Simulation summary

HSE06+D3 run on Ag(IO3)2 [P21/c, #14] finished: formation energy = -0.08 eV/atom
DFT (r2SCAN) run on AuInSe2 [I-42d] finished: formation energy = -0.38 eV/atom
r2SCAN+D4 run on GeH2Br2 [P21, #4] finished: formation energy = -0.31 eV/atom
DFT (r2SCAN) run on Mn2CoGa [Imm2, #44] finished: formation energy = -0.24 eV/atom
DFT (PBE) run on Sc5Ni2Te2 [Cmcm] finished: formation energy = -0.76 eV/atom
DFT (PBEsol) run on HoAl2 [Fd-3m] finished: formation energy = -0.53 eV/atom
optB86b-vdW run on H5O2Cl [P2/m, #10] finished: formation energy = -0.95 eV/atom
DFT (r2SCAN) run on URu2Rh [P4/mmm] finished: formation energy = -0.47 eV/atom
DFT (r2SCAN) run on BaLaScO4 [P4/nmm] finished: formation energy = -3.54 eV/atom
DFT (PBE) run on FeCo2Pt [P4/mmm, #123] finished: formation energy = -0.10 eV/atom
r2SCAN+U run on Cs3Co4O8 [P2] finished: formation energy = -1.30 eV/atom
DFT (r2SCAN) run on Sr2VSiO6 [Fm-3m, #225] finished: formation energy = -3.03 eV/atom